First-principles data

the reaction SiF3N(CH3)2* → N(CH3)2* + SiF3* on Ni/Si-terminated NiSi(111) by harmonic transition-state theory on optB88-vdW//rev-vdW-DF2 (remark: the same calculation in rev-vdW-DF2 missed its lab check on barriers) → base-10 logarithm of the reactive sticking coefficient at 300 °C -1.6
reaction SiH3N(CH3)2* → N(CH3)2* + SiH3* on Si-terminated tetragonal MoSi2(112) precovered with 4.0 N(CH3)2 per nm², lateral cell area: 1.24 nm² by harmonic transition-state theory on RPBE//rev-vdW-DF2 (remark: the surface itself rearranges; DFT didn't follow the whole path; may be too fast, as any rise to the separated fragments isn't counted) → base-10 logarithm of the reaction probability per incident gas molecule at 300 °C, if not blocked by the layer -38.0